Calculated properties

- scandium-doped Hf$_{0.5}$Zr$_{0.5}$O$_2$ in the polar Pca2_1 phase, Sc on 6.25% of cation sites with compensating V_O on 1.56% of O sites, clamped to the polar phase's (001) plane at +2% biaxial strain, in its own lowest orientation, one quasi-random Hf15Zr15Sc2O63 cell: r2SCAN+rVV10 average AIM (Bader) charge of Sc 2.12 e, average AIM (Bader) charge of Hf 2.73 e, average AIM (Bader) charge of Zr 2.69 e, average AIM (Bader) charge of O -1.36 e